DFT (r2SCAN) predicts that Hf3Ni4As4 (Pm) has a mean Bader charge (Hf) of 1.65 e, a mean Bader charge (Ni) of -0.22 e and a mean Bader charge (As) of -1.02 e.